Simulation summary

gaseous Mo(CO)5(SMe2), name: pentacarbonyl(dimethyl sulfide)molybdenum; ωB97X-D3(BJ); Hirshfeld charge on Mo 0.15 e; least positive net Hirshfeld charge on one coordinated CO -0.12 e; maximum Hirshfeld partial charge among the CO ligands -0.05 e; Hirshfeld fragment charge of the dimethyl sulphide ligand 0.21 e
gaseous Mo(CO)5(NMe3), name: pentacarbonyl(trimethylamine)molybdenum; ωB97X-D3(BJ); Hirshfeld charge on Mo 0.20 e; least positive net Hirshfeld charge on one coordinated CO -0.14 e; maximum Hirshfeld partial charge among the CO ligands -0.07 e; Hirshfeld partial charge on NMe3 0.20 e